Relaxed structures from a DFT study of Cr on La's site in La2O3 (P-3m1)

They can include metastable forms and reference structures, such as a clean host or a free molecule. Learned potentials proposed many of the starting structures, and made any amorphous part.

A periodic cell (CrLa47O72, charge +2, net moment 1 μB), relaxed in HSE06:
120
Lattice="0 13.6321 0 11.8057 -6.816 0 0 -6.816 -12.254" pbc="T T T"
O 4.276 -6.993 -12.167
O 1.968 -3.018 -12.197
O 11.461 -0.17 -12.187
La 9.859 -7.951 -10.752
La 0.002 -4.564 -10.782
La 3.935 -4.57 -10.781
La 5.872 -1.137 -10.751
La 1.979 5.688 -10.797
La 5.922 -7.949 -10.715
La 7.837 -4.573 -10.726
La 11.768 -4.513 -10.742
La 1.972 -1.142 -10.737
La 9.821 -1.134 -10.719
La 7.895 2.244 -10.718
La 3.976 2.299 -10.739
O 1.966 -5.684 -10.161
O 1.966 1.223 -10.163
O 7.94 -9.137 -10.117
O 11.771 -9.112 -10.073
O 9.823 -5.679 -10.129
O 3.969 -2.303 -10.066
O 7.8 -2.315 -10.124
O 5.92 1.134 -10.118
O 0.02 4.534 -10.072
O 3.923 4.528 -10.06
O 5.905 -5.654 -10.018
O 9.834 1.162 -10.026
O 9.83 -7.945 -8.334
O 0.02 -4.573 -8.295
O 3.913 -4.576 -8.289
O 7.865 -4.539 -8.276
O 11.786 -4.546 -8.316
O 1.97 -1.122 -8.267
O 5.907 -1.129 -8.325
O 3.955 2.264 -8.311
O 7.877 2.276 -8.265
O 1.973 5.697 -8.336
O 5.943 -7.961 -8.23
O 9.803 -1.147 -8.244
La 11.78 -9.112 -7.693
La 9.817 -5.697 -7.67
La 3.96 -2.302 -7.691
La 5.922 1.121 -7.66
La 1.966 1.162 -7.733
La 0.013 4.571 -7.687
La 3.929 4.563 -7.675
La 1.966 7.926 -7.662
La 5.89 -5.673 -7.621
La 7.832 -2.276 -7.648
La 9.855 1.137 -7.624
La 7.912 4.54 -7.642
O 1.96 3.376 -6.155
O 7.99 -6.786 -6.071
O 11.79 -6.793 -6.125
O 9.914 -3.484 -6.076
O 5.844 -3.367 -6.127
O 1.963 -3.327 -6.089
O 3.935 0.023 -6.108
O 7.777 0.014 -6.077
O 5.83 3.333 -6.072
O 9.911 3.464 -6.122
O 0.025 6.751 -6.103
O 3.904 6.756 -6.092
La 1.977 -1.223 -4.852
La 11.734 -4.501 -4.818
La 4 2.296 -4.781
La 9.853 -7.938 -4.607
La 7.91 -4.584 -4.572
La 3.94 -4.519 -4.577
La 5.897 -1.134 -4.611
La 9.865 -1.15 -4.581
La 7.834 2.237 -4.577
La 11.802 2.314 -4.572
La 1.966 5.688 -4.611
La 5.871 5.657 -4.581
O 1.946 1.113 -4.067
O 7.896 -2.299 -3.979
O 9.842 1.135 -3.964
O 7.849 4.521 -3.982
O 5.902 7.941 -3.965
O 1.964 7.988 -3.965
O 9.948 -5.625 -3.853
O 0.112 -2.206 -3.871
O 3.838 -2.223 -3.887
O 5.816 1.174 -3.877
O 0.002 4.447 -3.887
O 3.926 4.45 -3.898
Cr 1.952 1.127 -2.34
O 7.873 -4.57 -2.156
O 5.956 -1.175 -2.235
O 9.849 -1.14 -2.159
O 7.854 2.246 -2.157
O 11.793 2.292 -2.151
O 9.783 5.643 -2.234
O 1.97 5.747 -2.233
O 5.881 5.66 -2.159
O 3.947 9.099 -2.156
O 3.426 1.981 -2.103
O 2.018 -0.502 -2.011
O 0.569 2.005 -2.039
La 7.889 -2.297 -1.547
La 4.009 -2.245 -1.458
La 5.879 1.058 -1.46
La 9.833 1.133 -1.521
La 7.849 4.518 -1.55
La 0.066 4.591 -1.459
La 3.858 4.551 -1.47
La 11.736 4.582 -1.45
La 5.901 7.936 -1.521
La 1.966 7.982 -1.536
La 9.831 -5.761 -1.443
O 10.024 -3.534 -0.123
O 11.802 -0.073 -0.051
O 5.718 3.276 -0.112
O 1.972 10.47 -0.144
O 5.843 -3.376 -0.041
O 7.8 0.019 -0.021
O 9.898 3.448 -0.047
O 3.943 6.742 -0.032
O 7.938 6.839 -0.036

A periodic cell (CrLa47O72, charge +1, net moment 2 μB), relaxed in HSE06:
120
Lattice="0 13.6321 0 11.8057 -6.816 0 0 -6.816 -12.254" pbc="T T T"
O 4.25 -6.983 -12.177
O 1.967 -3.041 -12.196
O 11.489 -0.167 -12.176
La 9.863 -7.952 -10.755
La 0 -4.558 -10.784
La 3.933 -4.558 -10.784
La 11.769 -4.512 -10.754
La 5.876 -1.136 -10.755
La 3.969 2.305 -10.753
La 1.966 5.695 -10.798
La 5.914 -7.952 -10.735
La 7.848 -4.575 -10.738
La 1.966 -1.135 -10.75
La 9.824 -1.136 -10.735
La 7.891 2.241 -10.738
O 1.967 -5.674 -10.16
O 1.967 1.223 -10.156
O 7.936 -9.134 -10.123
O 11.775 -9.108 -10.069
O 9.828 -5.682 -10.122
O 3.963 -2.292 -10.069
O 7.803 -2.318 -10.123
O 5.911 1.135 -10.122
O 0.019 4.533 -10.067
O 3.914 4.533 -10.067
O 5.904 -5.653 -10.038
O 9.834 1.163 -10.038
O 5.933 -7.96 -8.257
O 9.829 -7.946 -8.326
O 0.015 -4.565 -8.299
O 3.918 -4.565 -8.299
O 7.868 -4.546 -8.286
O 11.788 -4.547 -8.317
O 1.966 -1.113 -8.284
O 5.909 -1.13 -8.326
O 9.806 -1.144 -8.257
O 3.951 2.269 -8.317
O 7.871 2.27 -8.286
O 1.966 5.708 -8.337
La 11.791 -9.103 -7.681
La 9.826 -5.693 -7.663
La 3.948 -2.286 -7.681
La 7.842 -2.282 -7.657
La 5.913 1.124 -7.663
La 1.967 1.164 -7.725
La 7.897 4.534 -7.657
La 0.012 4.563 -7.678
La 3.921 4.563 -7.678
La 1.967 7.943 -7.666
La 5.891 -5.676 -7.638
La 9.848 1.14 -7.638
O 1.966 3.414 -6.181
O 7.945 -6.801 -6.083
O 11.78 -6.802 -6.135
O 9.883 -3.464 -6.091
O 5.862 -3.375 -6.128
O 1.967 -3.347 -6.108
O 3.959 0.014 -6.135
O 7.794 0.015 -6.083
O 5.855 3.352 -6.091
O 9.877 3.441 -6.128
O 0.02 6.772 -6.105
O 3.912 6.772 -6.105
La 11.759 -4.526 -4.754
La 1.967 -1.176 -4.77
La 3.98 2.29 -4.754
La 9.838 -7.946 -4.621
La 7.898 -4.572 -4.586
La 3.936 -4.515 -4.588
La 9.86 -1.152 -4.591
La 5.901 -1.13 -4.621
La 7.84 2.244 -4.586
La 11.803 2.301 -4.588
La 1.966 5.689 -4.623
La 5.879 5.664 -4.591
O 1.967 1.138 -4.115
O 7.889 -2.291 -3.973
O 9.841 1.132 -3.96
O 7.85 4.525 -3.973
O 5.898 7.948 -3.96
O 1.967 7.981 -3.966
O 9.908 -5.644 -3.897
O 3.862 -2.23 -3.916
O 5.831 1.172 -3.897
O 0.003 4.469 -3.918
O 3.93 4.469 -3.918
O 0.071 11.402 -3.916
Cr 1.966 1.139 -2.302
O 7.886 -4.566 -2.156
O 5.939 -1.162 -2.233
O 9.857 -1.152 -2.161
O 7.852 2.25 -2.156
O 11.801 2.3 -2.158
O 1.966 5.729 -2.236
O 5.882 5.664 -2.162
O 9.799 5.654 -2.233
O 3.938 9.116 -2.158
O 1.966 -0.619 -2.136
O 0.443 2.019 -2.138
O 3.49 2.018 -2.138
La 9.882 -5.738 -1.482
La 7.88 -2.288 -1.545
La 3.957 -2.204 -1.491
La 5.857 1.078 -1.482
La 9.839 1.131 -1.526
La 0.071 4.531 -1.491
La 3.862 4.532 -1.491
La 7.859 4.528 -1.545
La 11.782 4.612 -1.491
La 5.899 7.947 -1.526
La 1.967 7.972 -1.54
O 10.011 -3.521 -0.109
O 5.727 3.295 -0.109
O 1.967 10.449 -0.128
O 5.859 -3.378 -0.029
O 7.815 0.011 -0.023
O 9.879 3.437 -0.029
O 0 6.763 -0.037
O 3.933 6.762 -0.038
O 7.923 6.827 -0.023

A periodic cell (CrLa47O72, net moment 3 μB), relaxed in HSE06:
120
Lattice="0 13.6321 0 11.8057 -6.816 0 0 -6.816 -12.254" pbc="T T T"
O 7.87 -6.835 -12.239
O 1.966 -3.09 -12.203
O 11.533 -0.138 -12.196
O 5.919 3.397 -12.234
O 4.226 -6.978 -12.138
La 9.85 -7.947 -10.754
La 3.943 -4.565 -10.78
La 0.004 -4.543 -10.792
La 11.777 -4.511 -10.758
La 1.975 -1.133 -10.76
La 9.833 -1.131 -10.751
La 1.986 5.699 -10.795
La 5.915 -7.96 -10.733
La 7.862 -4.571 -10.741
La 5.882 -1.136 -10.747
La 3.972 2.287 -10.75
La 7.877 2.252 -10.739
O 1.966 -5.667 -10.155
O 7.932 -9.13 -10.088
O 11.786 -9.092 -10.079
O 9.838 -5.677 -10.101
O 3.959 -2.293 -10.066
O 7.817 -2.31 -10.106
O 5.912 1.126 -10.086
O 1.964 1.213 -10.136
O 9.84 1.164 -10.058
O 0.023 4.545 -10.076
O 3.918 4.521 -10.06
O 5.915 -5.66 -10.039
O 5.921 -7.964 -8.261
O 9.833 -7.944 -8.312
O 3.926 -4.564 -8.299
O 0.015 -4.546 -8.32
O 7.874 -4.549 -8.285
O 11.789 -4.533 -8.314
O 1.976 -1.113 -8.298
O 5.906 -1.136 -8.295
O 9.82 -1.135 -8.279
O 3.951 2.26 -8.304
O 7.872 2.264 -8.274
O 1.975 5.714 -8.336
La 11.804 -9.085 -7.676
La 9.838 -5.688 -7.657
La 3.937 -2.289 -7.672
La 7.863 -2.283 -7.659
La 9.859 1.144 -7.652
La 1.958 1.163 -7.704
La 3.918 4.548 -7.665
La 7.891 4.537 -7.65
La 0.019 4.569 -7.679
La 1.96 7.956 -7.668
La 5.901 -5.683 -7.64
La 5.912 1.127 -7.648
O 11.787 -6.8 -6.16
O 1.964 3.436 -6.193
O 7.907 -6.815 -6.097
O 1.966 -3.367 -6.125
O 5.885 -3.406 -6.112
O 9.856 -3.428 -6.106
O 3.934 0.016 -6.111
O 7.839 -0.003 -6.08
O 5.875 3.364 -6.089
O 9.881 3.438 -6.122
O 0.02 6.818 -6.135
O 3.915 6.781 -6.093
La 11.746 -4.505 -4.712
La 1.986 -1.136 -4.705
La 3.964 2.262 -4.693
La 9.837 -7.95 -4.624
La 7.874 -4.566 -4.596
La 3.939 -4.528 -4.591
La 5.915 -1.145 -4.62
La 9.842 -1.131 -4.604
La 7.852 2.251 -4.59
La 1.976 5.697 -4.625
La 5.881 5.657 -4.593
La 0.002 9.127 -4.594
O 1.924 1.174 -4.094
O 7.888 -2.29 -3.963
O 9.848 1.146 -3.954
O 0.002 4.525 -3.958
O 7.859 4.529 -3.966
O 1.964 7.98 -3.958
O 9.868 -5.662 -3.944
O 0.064 -2.22 -3.934
O 3.896 -2.25 -3.947
O 5.868 1.146 -3.933
O 3.925 4.473 -3.933
O 5.894 7.936 -3.95
O 7.885 -4.567 -2.164
O 5.934 -1.162 -2.217
O 9.855 -1.143 -2.171
O 2.036 -0.742 -2.17
Cr 1.919 1.175 -2.234
O 3.643 2.026 -2.165
O 0.24 2.142 -2.193
O 7.845 2.252 -2.155
O 5.873 5.647 -2.161
O 1.976 5.716 -2.223
O 9.816 5.666 -2.224
O 0.003 9.139 -2.16
O 3.937 9.12 -2.154
La 9.901 -5.704 -1.516
La 7.887 -2.288 -1.531
La 3.922 -2.182 -1.517
La 5.825 1.092 -1.507
La 9.847 1.142 -1.522
La 0.055 4.517 -1.522
La 3.865 4.471 -1.513
La 7.866 4.533 -1.536
La 5.898 7.937 -1.518
La 1.964 7.972 -1.533
La 0.031 11.466 -1.516
O 9.95 -3.474 -0.079
O 5.758 3.31 -0.078
O 1.967 10.418 -0.105
O 9.842 3.422 -0.002
O 0.003 6.82 -0.033
O 3.941 6.803 0.001
O 7.876 6.802 -0.005

A periodic cell (CrLa47O72, net moment 3 μB), relaxed in HSE06:
120
Lattice="0 13.6321 0 11.8057 -6.816 0 0 -6.816 -12.254" pbc="T T T"
O 5.916 -10.194 -12.246
O 9.834 -10.226 -12.202
O 7.867 -6.838 -12.243
O 11.782 -6.77 -12.231
O 7.833 -0.034 -12.235
O 2.028 -3.12 -12.138
O 11.586 -0.224 -12.135
La 11.786 -11.35 -10.781
La 3.841 -4.512 -10.824
La 1.875 5.721 -10.81
La 5.973 -7.993 -10.729
La 9.862 -7.949 -10.726
La 7.84 -4.57 -10.739
La 11.773 -4.548 -10.731
La 9.832 -1.156 -10.728
La 1.981 -1.129 -10.741
La 5.904 -1.122 -10.734
La 3.945 2.308 -10.75
La 7.895 2.262 -10.735
O 5.829 -5.708 -10.18
O 3.92 4.616 -10.175
O 7.891 -9.091 -10.057
O 11.795 -9.093 -10.066
O 1.918 -5.668 -10.102
O 9.81 -5.675 -10.065
O 3.968 -2.27 -10.061
O 7.822 -2.321 -10.081
O 9.838 1.145 -10.064
O 1.978 1.203 -10.11
O 5.899 1.154 -10.095
O 11.8 -2.306 -10.029
O 11.798 -11.356 -8.31
O 5.919 -7.964 -8.324
O 9.855 -7.941 -8.259
O 3.906 -4.554 -8.332
O 7.821 -4.582 -8.317
O 11.784 -4.562 -8.279
O 1.981 -1.121 -8.288
O 5.905 -1.112 -8.283
O 9.819 -1.145 -8.262
O 3.951 2.315 -8.339
O 7.879 2.274 -8.283
O 1.946 5.679 -8.303
La 5.852 -5.687 -7.681
La 0.02 -2.279 -7.655
La 3.946 -2.29 -7.667
La 1.971 1.163 -7.67
La 5.906 1.154 -7.654
La 3.919 4.575 -7.692
La 1.945 7.948 -7.665
La 9.81 -5.661 -7.621
La 7.852 -2.299 -7.639
La 11.789 -2.286 -7.632
La 9.849 1.131 -7.642
La 7.887 4.546 -7.62
O 9.75 -3.426 -6.155
O 3.954 6.79 -6.152
O 7.87 -6.834 -6.114
O 1.973 -3.399 -6.133
O 5.868 -3.419 -6.146
O 0.107 0.011 -6.057
O 7.838 0.009 -6.077
O 3.926 0.063 -6.102
O 2.028 3.341 -6.118
O 5.898 3.401 -6.121
O 9.86 3.408 -6.1
O 0.007 6.821 -6.128
La 1.976 -1.119 -4.671
La 3.942 2.274 -4.667
La 9.85 -7.976 -4.608
La 7.887 -4.566 -4.597
La 3.95 -4.534 -4.61
La 9.843 -1.155 -4.601
La 5.912 -1.119 -4.592
La 7.882 2.25 -4.603
La 1.976 5.681 -4.616
La 5.902 5.666 -4.609
La 0.011 9.095 -4.604
La 0.064 2.212 -4.494
O 9.859 -5.703 -3.965
O 9.855 1.118 -3.953
O 0.019 4.518 -3.991
O 7.868 4.527 -3.961
O 5.903 7.944 -3.951
O 1.985 7.958 -3.966
O 3.935 -2.267 -3.936
O 7.859 -2.281 -3.944
O 5.901 1.15 -3.913
O 3.934 4.511 -3.931
O 0.052 11.376 -3.933
O 2.046 1.104 -3.816
O 7.895 -4.569 -2.155
O 9.863 -1.162 -2.17
O 2.045 -0.95 -2.174
O 3.819 2.127 -2.16
O 7.889 2.256 -2.16
O 1.967 5.701 -2.209
O 5.893 5.666 -2.177
O 9.828 5.651 -2.208
O 0.01 9.099 -2.177
O 3.946 9.091 -2.159
O 11.772 -4.536 -2.123
O 5.908 -1.132 -2.132
Cr 2.56 0.802 -1.889
La 9.9 -5.713 -1.512
La 3.95 -2.288 -1.511
La 7.895 -2.294 -1.516
La 5.935 1.141 -1.501
La 9.873 1.122 -1.516
La 0.046 4.488 -1.521
La 3.9 4.532 -1.509
La 7.865 4.536 -1.522
La 5.918 7.923 -1.518
La 1.97 7.957 -1.525
La 0.005 11.396 -1.507
O 3.64 0.173 -0.283
O 5.84 3.375 -0.089
O 1.955 10.321 -0.086
O 9.861 3.403 -0.007
O 3.938 6.795 -0.03

A periodic cell (CrLa47O72, charge -1, net moment 4 μB), relaxed in HSE06:
120
Lattice="0 13.6321 0 11.8057 -6.816 0 0 -6.816 -12.254" pbc="T T T"
O 5.977 -10.256 -12.232
O 9.761 -3.44 -12.232
O 1.966 3.38 -12.205
O 4.24 -6.94 -12.132
O 11.498 -0.124 -12.132
La 11.798 -11.448 -10.849
La 3.94 -4.632 -10.849
La 1.966 -1.127 -10.756
La 1.966 5.658 -10.805
La 5.915 -7.954 -10.731
La 9.852 -7.972 -10.736
La 7.883 -4.541 -10.733
La 5.886 -1.156 -10.736
La 9.823 -1.138 -10.731
La 0 2.271 -10.744
La 3.932 2.271 -10.744
La 7.855 2.275 -10.733
O 1.966 -5.713 -10.169
O 0.034 -2.328 -10.158
O 3.898 -2.328 -10.158
O 5.931 -5.664 -10.063
O 9.844 -5.697 -10.069
O 1.966 1.109 -10.102
O 5.894 1.119 -10.069
O 9.807 1.153 -10.063
O 0.007 4.522 -10.08
O 3.926 4.522 -10.08
O 7.92 -9.104 -10.033
O 7.818 -2.288 -10.033
O 0.005 -4.576 -8.373
O 3.928 -4.576 -8.373
O 1.966 5.671 -8.351
O 5.91 -7.957 -8.261
O 9.895 -7.964 -8.272
O 7.889 -4.548 -8.265
O 1.966 -1.153 -8.336
O 5.843 -1.148 -8.272
O 9.828 -1.141 -8.261
O 0.007 2.271 -8.314
O 3.926 2.271 -8.314
O 7.849 2.268 -8.265
La 5.894 -5.67 -7.661
La 0.037 -2.343 -7.68
La 3.895 -2.343 -7.68
La 9.844 1.146 -7.661
La 0.012 4.541 -7.663
La 3.92 4.541 -7.663
La 1.966 7.939 -7.687
La 9.859 -5.678 -7.646
La 7.845 -2.273 -7.64
La 1.966 1.119 -7.636
La 5.879 1.138 -7.646
La 7.893 4.543 -7.64
O 1.966 -3.486 -6.235
O 5.848 -3.433 -6.165
O 9.89 3.383 -6.165
O 7.902 -6.824 -6.113
O 9.863 -3.424 -6.115
O 7.836 -0.008 -6.113
O 0.086 0.107 -6.077
O 3.846 0.107 -6.077
O 1.966 3.425 -6.142
O 5.875 3.392 -6.115
O 0.032 6.827 -6.136
O 3.9 6.827 -6.136
La 9.837 -7.953 -4.632
La 7.886 -4.566 -4.621
La 3.933 -4.524 -4.612
La 11.797 -4.523 -4.61
La 5.901 -1.137 -4.632
La 9.832 -1.134 -4.634
La 3.941 2.293 -4.61
La 7.852 2.25 -4.621
La 1.966 5.711 -4.612
La 5.906 5.682 -4.634
La 0 9.108 -4.612
La 1.966 -1.007 -4.478
O 9.854 -5.686 -3.963
O 7.87 -2.293 -4.003
O 3.926 -2.245 -3.996
O 11.803 -2.243 -3.955
O 5.884 1.13 -3.963
O 9.841 1.141 -3.98
O 7.868 4.523 -4.003
O 3.936 4.573 -3.955
O 5.898 7.957 -3.98
O 0.007 11.387 -3.996
O 1.966 7.984 -3.943
O 1.966 1.276 -3.806
O 7.884 -4.564 -2.197
O 5.927 -1.153 -2.228
O 9.818 -1.126 -2.207
O 7.854 2.252 -2.197
O 11.789 2.299 -2.162
O 1.966 5.728 -2.169
O 5.92 5.69 -2.207
O 9.811 5.663 -2.228
O 3.949 9.115 -2.162
O 11.803 -4.526 -2.118
O 1.966 -1.255 -2.143
O 3.935 2.29 -2.118
Cr 1.966 2.033 -1.907
La 9.87 -5.712 -1.523
La 7.878 -2.291 -1.532
La 3.927 -2.212 -1.524
La 11.793 -2.227 -1.527
La 5.868 1.104 -1.523
La 9.82 1.143 -1.526
La 7.86 4.525 -1.532
La 3.945 4.589 -1.527
La 1.966 7.999 -1.523
La 5.918 7.959 -1.526
La 0.006 11.42 -1.524
O 1.966 3.32 -0.233
O 9.801 -3.398 -0.017
O 7.905 -0.032 -0.002
O 11.788 -0.007 -0.012
O 5.937 3.418 -0.017
O 3.95 6.809 -0.012
O 7.833 6.784 -0.002

A periodic cell (CrLa47O72, charge -1, net moment 4 μB), relaxed in HSE06:
120
Lattice="0 13.6321 0 11.8057 -6.816 0 0 -6.816 -12.254" pbc="T T T"
O 4.181 -6.96 -12.21
O 7.887 -6.829 -12.233
O 1.968 -3.05 -12.172
O 11.548 -0.161 -12.151
O 0.027 0.048 -12.231
O 7.86 -0.019 -12.212
La 5.898 -7.951 -10.755
La 9.846 -7.952 -10.753
La 0.003 -4.532 -10.776
La 3.932 -4.517 -10.789
La 5.914 -1.136 -10.756
La 1.956 5.723 -10.811
La 7.877 -4.582 -10.742
La 11.8 -4.539 -10.724
La 1.966 -1.11 -10.729
La 9.847 -1.14 -10.739
La 7.874 2.228 -10.745
La 3.944 2.289 -10.731
O 1.974 -5.64 -10.158
O 7.901 -9.14 -10.134
O 11.787 -9.079 -10.053
O 5.897 -5.657 -10.077
O 9.852 -5.689 -10.075
O 3.959 -2.254 -10.066
O 7.846 -2.329 -10.114
O 5.893 1.136 -10.089
O 1.975 1.211 -10.056
O 9.841 1.159 -10.055
O 0.033 4.522 -10.06
O 3.906 4.54 -10.077
O 5.962 -1.15 -8.352
O 1.966 5.759 -8.372
O 9.79 -7.971 -8.341
O 5.919 -7.947 -8.295
O 7.87 -4.568 -8.294
O 0.005 -4.546 -8.305
O 3.936 -4.536 -8.323
O 9.831 -1.137 -8.276
O 3.94 2.277 -8.251
O 7.874 2.254 -8.3
O 1.968 -1.094 -8.233
O 0.007 2.262 -8.236
La 11.778 -9.069 -7.653
La 5.888 -5.673 -7.659
La 7.884 -2.303 -7.66
La 3.974 -2.244 -7.659
La 7.859 4.514 -7.668
La 0.045 4.571 -7.66
La 3.897 4.583 -7.671
La 1.977 7.991 -7.676
La 9.839 -5.718 -7.633
La 5.906 1.098 -7.641
La 9.848 1.139 -7.648
La 1.981 1.163 -7.607
O 11.613 -6.919 -6.187
O 4.15 -0.099 -6.221
O 1.982 3.628 -6.234
O 7.896 -6.825 -6.076
O 1.973 -3.399 -6.113
O 5.903 -3.391 -6.128
O 9.818 -3.429 -6.088
O 7.847 -0.003 -6.084
O 5.924 3.401 -6.092
O 9.827 3.409 -6.122
O 0.015 6.811 -6.107
O 3.93 6.834 -6.135
La 11.796 -4.544 -4.665
La 1.957 -1.172 -4.673
La 3.975 2.312 -4.67
La 9.825 -7.958 -4.622
La 7.899 -4.557 -4.585
La 3.941 -4.522 -4.603
La 9.852 -1.152 -4.591
La 5.918 -1.133 -4.624
O 1.996 1.133 -4.574
La 7.86 2.258 -4.59
La 1.967 5.706 -4.637
La 5.909 5.682 -4.596
La -0.001 9.094 -4.601
O 0.009 4.501 -3.953
O 3.94 4.54 -3.958
O 1.975 7.987 -3.962
O 0.017 11.367 -3.954
O 9.884 -5.666 -3.925
O 7.896 -2.29 -3.936
O 3.908 -2.244 -3.946
O 9.841 1.126 -3.944
O 5.868 1.157 -3.927
O 7.849 4.524 -3.934
O 5.909 7.96 -3.945
O 5.933 -1.145 -2.2
O 1.931 -0.893 -2.209
O 0.284 2.115 -2.215
O 3.706 2.194 -2.206
O 1.964 5.719 -2.226
O 9.813 5.665 -2.194
O 0 9.112 -2.174
O 3.94 9.123 -2.177
O 7.914 -4.565 -2.137
O 9.877 -1.161 -2.144
O 7.85 2.251 -2.145
O 5.885 5.677 -2.149
Cr 2.019 1.109 -2.027
La 9.956 -5.705 -1.516
La 7.884 -2.281 -1.524
La 3.917 -2.201 -1.522
La 5.821 1.123 -1.516
La 9.851 1.134 -1.512
La 0.087 4.466 -1.527
La 3.872 4.512 -1.524
La 7.861 4.533 -1.519
La 1.974 7.973 -1.526
La 5.899 7.966 -1.514
La 0.016 11.421 -1.522
O 10 -3.494 -0.068
O 5.787 3.351 -0.063
O 1.971 10.343 -0.077
O 9.845 3.381 0.001
O 3.908 6.867 -0.006
O 5.891 10.216 -0.015

A periodic cell (CrLa47O72, charge -2, net moment 3 μB), relaxed in HSE06:
120
Lattice="0 13.6321 0 11.8057 -6.816 0 0 -6.816 -12.254" pbc="T T T"
O 9.834 -10.239 -12.162
O 11.796 -6.779 -12.209
O 9.805 -3.395 -12.193
O 5.928 -3.344 -12.246
O 3.937 0.037 -12.249
O 7.823 -0.021 -12.225
O 5.912 3.404 -12.225
O 2.005 -3.105 -12.115
O 11.544 -0.195 -12.104
La 3.86 -4.507 -10.862
La 11.776 -11.358 -10.786
La 5.926 -7.971 -10.764
La 7.852 -4.528 -10.751
La 1.882 5.707 -10.819
La 9.847 -7.956 -10.729
La 11.78 -4.553 -10.738
La 9.836 -1.15 -10.705
La 1.967 -1.132 -10.727
La 5.908 -1.13 -10.716
La 3.93 2.287 -10.748
La 7.876 2.279 -10.733
O 5.843 -5.686 -10.188
O 3.908 4.6 -10.165
O 7.865 -9.079 -10.061
O 11.779 -9.093 -10.052
O 1.936 -5.677 -10.145
O 9.812 -5.683 -10.066
O 3.965 -2.264 -10.059
O 1.968 1.183 -10.074
O 5.898 1.151 -10.062
O 7.832 -2.295 -10.022
O 9.821 1.153 -10.039
O -0.001 4.512 -10.026
O 3.902 -4.546 -8.374
O 5.896 -7.947 -8.347
O 9.841 -7.946 -8.255
O 7.833 -4.575 -8.322
O 11.785 -4.561 -8.283
O 0.002 -4.543 -8.33
O 1.97 -1.139 -8.283
O 5.899 -1.116 -8.25
O 3.94 2.312 -8.337
O 7.866 2.285 -8.269
O 1.947 5.681 -8.324
O 9.835 -1.14 -8.235
La 5.847 -5.668 -7.703
La 3.941 -2.29 -7.652
La 3.922 4.567 -7.691
La 1.956 7.946 -7.687
La 9.819 -5.656 -7.632
La 0.007 -2.284 -7.65
La 7.859 -2.301 -7.616
La 11.797 -2.292 -7.617
La 1.974 1.147 -7.644
La 9.847 1.146 -7.633
La 5.883 1.16 -7.634
La 7.854 4.551 -7.626
O 5.859 -3.476 -6.19
O 9.768 -3.462 -6.185
O 5.859 3.452 -6.171
O 3.938 6.83 -6.178
O 7.843 -6.847 -6.123
O 1.987 -3.426 -6.146
O 0.103 0.013 -6.07
O 7.862 0.012 -6.09
O 3.898 0.08 -6.143
O 2.004 3.36 -6.132
O 9.882 3.398 -6.134
O 0.054 6.849 -6.148
La 9.837 -7.994 -4.622
La 7.884 -4.608 -4.613
La 3.954 -4.533 -4.62
La 1.979 -1.115 -4.614
La 5.967 -1.09 -4.563
La 9.795 -1.13 -4.569
La 7.897 2.191 -4.566
La 3.916 2.306 -4.613
La 1.955 5.703 -4.626
La 5.904 5.666 -4.622
La 0.039 9.102 -4.614
La 0.054 2.214 -4.491
O 9.85 -5.73 -3.987
O 7.866 -2.377 -3.996
O 3.948 -2.267 -3.976
O 5.842 1.189 -3.965
O 9.932 1.152 -3.977
O 0.021 4.528 -4.024
O 7.858 4.52 -3.989
O 3.921 4.562 -3.96
O 5.896 7.94 -3.953
O 1.99 7.965 -3.954
O 0.024 11.371 -3.962
O 2.062 1.1 -3.81
O 7.889 -4.57 -2.155
O 11.679 -4.499 -2.165
O 5.861 -1.195 -2.151
O 9.938 -1.208 -2.155
O 11.802 2.283 -2.158
O 1.969 5.709 -2.21
O 5.89 5.686 -2.187
O 9.821 5.655 -2.217
O 3.937 9.081 -2.17
O 1.963 -1.118 -2.135
O 3.95 2.28 -2.099
O 7.9 2.343 -2.147
Cr 2.738 0.711 -1.903
La 7.898 -2.244 -1.563
La 5.982 1.098 -1.553
La 9.817 1.083 -1.551
La 9.879 -5.71 -1.513
La 3.921 -2.292 -1.521
La 0.074 4.48 -1.518
La 3.912 4.54 -1.519
La 7.853 4.565 -1.513
La 11.798 4.577 -1.515
La 5.909 7.946 -1.512
La 1.955 7.962 -1.514
O 3.832 0.057 -0.229
O 7.885 -0.036 -0.008
O 1.934 10.233 -0.017
